Compound & Space group & System & Theory & Remark & Result \\
\hline
the reaction Al(CH3)2(Cp)* → Al(CH3)(Cp)* + CH3* on Al/Rh-terminated RhAl(110) & - & - & harmonic transition-state theory on optB88-vdW//rev-vdW-DF2 & the same calculation in rev-vdW-DF2 missed its lab check on barriers; an adsorbate's ring lies on the surface, and has nearly left its metal & log₁₀ of the forward rate constant kf (s⁻¹) at 200 °C 11.2; log₁₀ of the forward rate constant kf (s⁻¹) at 300 °C 11.5; log₁₀ of the forward rate constant kf (s⁻¹) at 400 °C 11.7; log10 of the backward rate constant in site⁻¹ s⁻¹ at 300 °C and unit coverages 9.6 \\
perovskite CaTiO3:Sr,Zr (1 Sr_Ca + 1 Zr_Ti per 8 f.u.) & - & one quasi-random cell, stress-free, space group P1, pseudocubic axes a ≤ b ≤ c & LDA & the same calculation in r2SCAN+rVV10 missed its lab check; the perovskite cell's tilts and polarity may come from its cation order; the cell is polar, so this may be a frozen ferroelectric's response & frequency of the soft mode polarized along a 56 1/cm; b-axis soft-mode frequency 66 1/cm; soft TO mode frequency for E ∥ c 111 1/cm; soft-mode fraction of the ionic dielectric constant along a 0.38; soft-mode share of the b-axis lattice permittivity 0.52; Δε_soft/ε_ion along c 0.13 \\
surface reaction Si2H6(a) → SiH3SiH2(a) + H(a) on the Si termination of HfSi(210) (unit cell axes b < c < a) & - & - & harmonic transition-state theory on optB88-vdW//rev-vdW-DF2 & the same calculation in rev-vdW-DF2 missed its lab check on barriers; an adsorbate has partly split & log₁₀ of the forward rate constant kf (s⁻¹) at 200 °C 8.6; log₁₀ of the forward rate constant kf (s⁻¹) at 300 °C 9.5; log₁₀ of the forward rate constant kf (s⁻¹) at 400 °C 10.1; log10 of the backward rate constant in site⁻¹ s⁻¹ at 300 °C and unit coverages 7.9 \\
gaseous Ru(CO)4(NMe3) & - & name: tetracarbonyl(trimethylamine)ruthenium & binary-encounter-Bethe (BEB) theory on G0W0 levels//ωB97X-D3(BJ) & not checked against measurements & total electron-impact ionization cross section at 8 eV 0.134 Å²; total electron-impact ionization cross section at 10 eV 0.989 Å²; total electron-impact ionization cross section at 12 eV 2.12 Å²; total electron-impact ionization cross section at 15 eV 3.97 Å²; total electron-impact ionization cross section at 20 eV 9.78 Å²; total electron-impact ionization cross section at 30 eV 19.0 Å² \\
GaN(0001) fully capped at the top Ga atoms by OH (three in four) and H2O (one in four) & - & recoil ejection of H2O from the surface, kick along the outward normal to the group H2O as a whole, which has 1 O-Ga bond to the surface and whose O lies 0.52 Å below the highest atom, 1.05 nm² cell at 0 K, one trajectory after a recoil of 2.574 eV & r²SCAN molecular dynamics & may be off, as the trajectory didn't conserve energy well & restoring force on the H2O group at t = 10.3 fs 1.74 eV/Å; restoring force on the H2O group at t = 23.8 fs 0.91 eV/Å; restoring force on the H2O group at t = 38.8 fs 0.43 eV/Å; restoring force on the H2O group at t = 56.8 fs 0.37 eV/Å; restoring force on the H2O group at t = 76.3 fs 0.25 eV/Å \\
Ge & - & complex of sulfur at a substitutional site and a vacancy, in its lowest form at each charge & HSE06 & the spin is unsure; a charge isn't stable at this strain & thermodynamic transition level +1/0 above the valence band edge for +2% biaxial strain on (001), in the most stable defect orientation -0.075 eV \\
gaseous GaMe2(CH2tBu) & - & name: dimethyl(neopentyl)gallium & G0W0@ωB97X-D3(BJ)//ωB97X-D3(BJ) & - & vertical ionization energy from occupied level 1 (counted from the HOMO, degenerate levels as one) 9.2 eV \\
IrSi & Pnma & interstitial Co & r²SCAN & not checked against measurements & E_sol(Co) vs. bulk Co 1.07 eV \\
γ-InSe (R3m) with 3.12 at.% of the Se sublattice occupied by Br (5.3×10^20 cm^-3) & - & bulk layered crystal, periodic array of neutral dopants, site beside 3 In (in its layer's upper half, along z), at the undoped r2SCAN+rVV10 lattice, site symmetry 3m, no spin-orbit coupling & r²SCAN on r²SCAN+rVV10 geometries & not checked against measurements; another form is close in energy, and other methods may prefer it & electron–dopant scattering potential (rms matrix element × cell volume) for states 0.94 Å⁻¹ apart and 0.76 eV from the band edge 56 eV Å³ \\
a-HfO2/a-InGaZn4O7 stack & - & added N atom (bonded to 1 H at 1.02 Å, 2 Ga at 1.90 to 1.91 Å and 1 Zn at 2.00 Å; 6.7 Å into the amorphous InGaZn4O7 from the interface) at N on O's site with added H (charge 0; 6.8 Å into the amorphous InGaZn4O7 from the interface) in a stack & r²SCAN ΔSCF on HSE06 geometries & atoms' shifts narrowly missed their lab check; one small model of the interface & N 1s core level to amorphous InGaZn4O7 VBM energy separation (calibrated to one measured peak) 396.12 eV \\
atomic I adsorbed on Ru(0001) precovered with 6.9 Cl per nm² & - & 1.02 nm² cell & rev-vdW-DF2 & this method missed its lab check on clean surfaces & E_ads (negative if bound) -2.37 eV; weakening of adsorption relative to the clean surface (positive if weaker) 1.33 eV \\
β-Si3N4(0001) with NH2 and NH coverages of 6.0 and 6.0 nm⁻² & - & band of the bend of CH bonded to two C and Ru (the 6th highest in wavenumber of 7 such; 2 modes per cell) at the reacting site after the step Ru(chd)(CO)3 → Ru(chd)(CO)2* + CO (chd = 1,3-cyclohexadiene), 1.5 nm² cell & rev-vdW-DF2 & such values missed their lab check in r2SCAN+rVV10; the product may have lower forms & harmonic band position averaged over modes with intensities as weights 907 1/cm \\
W at the coincidence interface of Rh(111) with N-terminated wurtzite AlN(000-1) & - & one solute atom per 0.75 nm², matched at 4:3 surface cells, rotated by 30°, AlN strained by -0.1% and -0.1% & r²SCAN & this method missed its lab check; an idealized interface, with no sites tried inside the AlN; includes a transfer of charge that parted faces wouldn't have & Rice-Wang change in work of separation per solute atom, solute on the AlN fracture surface (negative if embrittling) -0.16 eV; change in Griffith work of interfacial separation due to the solute, per unit area, solute on the AlN free surface after cleavage -0.03 J/m^2 \\
Cu & Fm-3m, cubic & Ru-Ti complex formed by replacing two Cu atoms with one Ru and one Ti, 108-site supercell, 3.61 Å apart, on lattice sites 3.57 Å apart, sharing 4 host neighbours & r²SCAN & this method missed its lab check on indium's pairs in Cu and Ag; the interaction reaches far, so further shells and periodic images may matter & binding energy Eb (positive values indicate an attractive interaction) 0.098 eV \\
wurtzite AlN & P63mc & Si on Al's site next to Y on Al's site, in its lowest form at each charge & r²SCAN & not checked against measurements & defect relaxation volume in charge state -1 at EF = E_VBM 14.2 Å3; ΔV_rel (q = -1, EF = EC) 7.5 Å3; change in formation energy per unit tensile biaxial strain in the (001) plane for charge state -1 with the Fermi level at the valence band maximum -385 meV/%; strain sensitivity of the defect formation energy under [100] uniaxial tensile stress, signed minimum over orientations (q = -1, Fermi level at VBM) -174 meV/%; strain coefficient of the formation energy (tension positive) for uniaxial loading along [100] with free lateral relaxation, most positive over orientations, charge -1, Fermi level at EV -88 meV/% \\
(101) face of α-cristobalite (SiO2) bearing 4.9 single silanols (≡Si–OH) per square nanometre & - & reaction O-WF5* + MeNH2 → O-WF4(NHMe)* + HF (co-reactant's ligand exchange; following O-H* + WF6 → O-WF5* + HF; the grafted W is bonded to one O of the surface), 1.63 nm² cell & HSE06-D3(BJ)//r²SCAN+rVV10 with a ωB97M-V cluster correction & r2SCAN+rVV10 missed its lab check on barriers; a higher saddle may lie on the way & activation barrier (largest energy increase from a minimum to a saddle) 0.96 eV; E(TS) − E(separated reactants) -0.05 eV; reverse activation energy from an intermediate 0.88 eV; overall barrier for reaction and desorption, taken as the largest uphill energy difference from any earlier to any later state 1.00 eV \\
Si dangling bond (backed by two Si and one Ge) with added F near the interface of nitrided SiO2 on Si0.75Ge0.25(110) strained to Si & - & 0.7 Å into the Si0.75Ge0.25 from interface 1 & HSE06 & one site in one model; the site was built around H, so may be tight; a lower structure may be missing; not checked against measurements & binding energy of F relative to a free F atom (positive if bound), charge state 0 before and after binding 5.59 eV; binding energy of F in the p-type limit (EF at the Si0.75Ge0.25 VBM, free-atom reference, positive if bound) 5.59 eV; energy cost of removing the bound F as a free atom with EF at mid-gap of Si0.75Ge0.25 5.59 eV; fluorine binding energy referenced to the isolated atom in the n-type limit (Fermi energy at the CBM of Si0.75Ge0.25, positive if favorable) 5.38 eV \\
normal spinel MgAl2O4 & - & cerium-on-aluminum substitution & DD-RSH-CAM & not checked against measurements & max. stable charge state q 1 e \\
sinoite (Si2N2O) & - & chromium-on-silicon substitution, charge 0, spin 1, about C1 symmetry, nucleus: O with 1 Si at 1.63 Å and 1 Cr at 1.73 Å, 1.73 Å from the atom with the most spin & PBEsol on HSE06 geometries & - & isotropic hyperfine interaction with the oxygen-17 nucleus 2.79 MHz; ¹⁷O anisotropic HFCC A_aniso (A∥ = A_iso + 2A_aniso) 1.72 MHz; eQV_zz/h at the ¹⁷O nucleus -3.20 MHz; ∫(ρ↑ − ρ↓) dV over the atom's Voronoi cell 0.025 electrons \\
InGaZnO4 with an amorphous structure & - & reaction Zn-O + H2 → Zn-H + H-O of one molecule with one Zn-O bond, at one 2.06 Å bond picked as typical, with the attacked Zn bonded to 5 O, and the leaving O to 2 Zn and 2 In at angles of 84°, 115° and 138° to the bond & r²SCAN on r²SCAN+rVV10 geometries & barely checked against measurements; a learned potential made the glass; probably about 0.2 eV too low, to judge by coupled cluster on molecules; the search is unsure in glasses with a metal; reducing the cations instead may be far more favourable & transition-state energy relative to the gas-phase molecule and pristine glass 1.59 eV; activation energy relative to the molecule's lowest-energy state next to the bond 0.96 eV \\
the reaction Si3H8* → SiH3SiH2* + SiH3* on Si-terminated MnP-type RhSi(011) (axes b < a < c) precovered with 12.6 Si per nm² & - & 1.58 nm² cell & RPBE//rev-vdW-DF2 & the search may have missed a lower arrangement of the layer; the reactant is unbound in this method, so this means little & reaction barrier measured from the adsorbed reactant 0.96 eV \\
amorphous In-Ga oxide (In:Ga = 1:1) & - & O atom (neighbours Ga at 1.96 Å (which has 5 O), In at 2.17 Å (5 O), In at 2.19 Å (5 O), In at 2.37 Å (6 O); 2.93 Å from the defect) at interstitial H (charge -1; as H on metal; nearest metals In at 1.7 Å, Ga at 2.7 Å, In at 2.8 Å, Ga at 2.8 Å and Ga at 3.4 Å) & LAK on r²SCAN geometries & such values missed their lab check; a learned potential made the glass; usually not the lowest form at this charge & oxygen-17 quadrupolar coupling C_Q 3.57 MHz; EFG asymmetry parameter η 0.51 \\
amorphous In-Ga-Zn oxide (In:Ga:Zn = 3:2:1) & - & Ga atom (bonded to 4 O at 1.81 to 1.90 Å), defect-free, quenched sample 3 & r²SCAN & such values missed their lab check; a learned potential made the glass; the sign means little, as η is near 1 & C_Q(⁷¹Ga) -13.6 MHz; EFG asymmetry parameter η 0.96 \\
amorphous In-Ga-Zn-O (In:Ga:Zn = 3:1:1) & - & metal atom (of those within 4 Å) whose 1s level changes most at an O vacancy (charge +2) & r²SCAN ΔSCF & not checked against measurements; a learned potential made the glass; without the cell's charged background, about 0.2 eV higher per unit of positive charge; some sites aren't minima in HSE06; some sites include a lasting rearrangement of the glass & In 3d XPS binding-energy shift from the element's average in the defect-free film (mean over 23 In-occupied sites) 0.49 eV; In 3d XPS binding-energy shift from the element's average in the defect-free film (lowest of 23 sites occupied by In) 0.08 eV; In 3d core-level binding energy shift relative to the In average in the defect-free film (maximum over 23 sites where the atom is In) 0.94 eV; mean In 3d core-level binding-energy shift over the 8 sites bonded to 4 O (relative to the In mean in the defect-free film) 0.71 eV; mean In 3d core-level binding-energy shift over the 14 sites bonded to 5 O (relative to the In mean in the defect-free film) 0.34 eV \\
TiN(001)–amorphous Al2O3–TiN(001) junction & - & added O atom (bonded to 6 Ti at 2.16 to 2.21 Å; 4.2 Å into the electrode from the electrode's outer plane) at O on N's site (4.2 Å into the electrode from the electrode's outer plane) in a stack & r²SCAN & one small model of the interface; the stack has a lower, rebuilt form & Bader partial charge q of oxygen (ground state) -1.46 e \\
Ga on As's site near the interface of Al2O3 on In0.5Ga0.5As(110) & - & 5.1 Å into the In0.5Ga0.5As from interface 1, the upper (110) face of In0.5Ga0.5As against Al2O3, at a site bonded to 2 Ga + 2 In & r²SCAN & one site in one model; the same calculation in HSE06 missed its lab check & Hubbard U of the defect level, U_eff, with q = +1 as the middle charge state 0.26 eV; Hubbard U of the defect level, U_eff, with q = 0 as the middle charge state 0.27 eV; Hubbard U of the defect level, U_eff, with q = -1 as the middle charge state 0.30 eV \\
amorphous Ga-Zn oxide (Ga:Zn = 5:1) & - & Ga atom (bonded to 5 O; 3.73 Å from the defect) at an O vacancy holding one H (charge +1; as H on metal; the missing O was bonded to 3 Ga; nearest metals Ga at 1.8 Å, Ga at 1.8 Å, Ga at 2.0 Å, Zn at 2.9 Å and Ga at 3.0 Å) & LAK on r²SCAN geometries & such values missed their lab check; a learned potential made the glass & C_Q(⁷¹Ga) -17.5 MHz \\
threefold-coordinated Si atom bonded to two Si and one O, close to the HfO2/Si(001) interface & - & 0.6 Å into the Si from interface 2, the lower (001) face of Si against HfO2, total charge 0, reaction: Si-H → bare Si + H on a nearby anion & HISS + transition-state theory with a kT/h prefactor & one path at one site in one model; the same calculation in HSE06 missed its lab check & log₁₀ of the forward reaction rate (s⁻¹) including zero-point energy at 125 °C -8.5; log₁₀ of the forward reaction rate (s⁻¹) including zero-point energy at 400 °C 0.5 \\
reaction Ta(N(CH3)2)5(NH2)* → Ta(HN(CH3)2)(N(CH3)2)4(NH)* on N-terminated ε-TaN(10-11) & - & - & harmonic transition-state theory on optB88-vdW//rev-vdW-DF2 & the same calculation in rev-vdW-DF2 missed its lab check on barriers; only an estimate, as no saddle converged; further bonds break past the saddle & log₁₀ of the forward rate constant kf (s⁻¹) at 200 °C -2.1; log₁₀ of the forward rate constant kf (s⁻¹) at 300 °C 0.4; log₁₀ of the forward rate constant kf (s⁻¹) at 400 °C 2.1; base-10 logarithm of the reverse reaction rate constant in s⁻¹ at 300 °C -2.0 \\
gas-phase silylation ScCp2Cl + SiH4 → Sc(SiH3)CpCl + CpH & - & - & ωB97X-D3(BJ) & - & ΔS of reaction at 1 bar and 298 K 47.7 J/(mol K); reaction zero-point energy change ΔE_ZPE 1.4 kJ mol⁻¹ \\
the reaction SiH3CH3* → CH3* + SiH3* on Si-terminated C54-TiSi2(111) precovered with 17.6 Ti per nm² & - & 1.36 nm² cell & optB88-vdW//rev-vdW-DF2 & the same calculation in rev-vdW-DF2 missed its lab check on clean surfaces' barriers; the barrier may be far too high, as the path may not begin at the reactant's lowest pose; the program warned about an electronic state; the path may rise further; only an estimate, as no saddle converged; further bonds break past the saddle & ETS relative to the gas-phase reactant -0.53 eV \\
Ti5Si3 & P63/mcm & interstitial He, most stable site, He next to 3 Ti & r²SCAN & rough, from a coarse k-mesh & Ω_rel 4.1 Å3 \\